NbMoW [Imma] by HSE06 -> calculated VBM–CBM gap 0.00 eV
CuInSe2 [Pm], pressure: 0.5 GPa by LDA -> calculated VBM–CBM gap 0.00 eV [measured: CuInSe2 (chalcopyrite, I-42d) at ambient pressure: band gap = 1.04 eV (300 K)]